First-principles data

low-cristobalite SiO2 (101) facet terminated by single silanols at 4.9/nm², C atom (in C10H24N3W; bonded to 3 H and N; one of 2 alike) of the adsorbed product of the step O-H* + W(NtBu)2(NMe2)2 → O-W(NtBu)2(NMe2)* + HNMe2, θ = 0.61 nm⁻² / r2SCAN ΔSCF on r2SCAN+rVV10 geometries (remark: not checked against measurements; the product may have lower forms) / core-level C 1s binding-energy shift (relative to C bonded to 3 H and N in gaseous W(NtBu)2(NMe2)2): 0.36 eV / initial-state part of the C 1s shift (relative to C bonded to 3 H and N in gaseous W(NtBu)2(NMe2)2): 0.85 eV / final-state (screening) part of the C 1s shift (relative to C bonded to 3 H and N in gaseous W(NtBu)2(NMe2)2): -0.49 eV
fluorinated m-HfO2(-111) at a coverage of 18.3 F atoms nm⁻², C atom (in CH3Al; bonded to 3 H and Al) of reacted AlMe3 (split into CH3Al (on F) and C2H6 (with no bond to the surface)), θ = 0.76 nm⁻² / PBEsol ΔSCF on r2SCAN+rVV10 geometries (remark: not checked against measurements; the surface is metastable, as it has a lower form; other products may be lower) / C 1s core-electron binding energy shift (ΔCEBE) relative to C attached to 3 H and Al in an isolated Al(CH3)3 molecule: 1.34 eV